Calculated properties

* AsBi₂In₅P₂ (Cm), in the In₅P₂AsSb₂ lattice: r²SCAN average nearest-neighbor distance ⟨d_NN⟩ 2.617 Å, mean distance d_avg of the 4 nearest atoms from the Bi site 2.843 Å
* Ba₂Cl₄I₂Mg (I4/mmm), 0.5 GPa: GGA-PBEsol unit-cell parameter a 7.860 Å, cell parameter along the c axis 10.32 Å, theoretical density 3.617 g cm⁻³, average nearest-neighbor distance ⟨d_NN⟩ 2.659 Å, min. Mg–1NN distance 2.380 Å, distance from Mg to its farthest first-shell neighbor 2.380 Å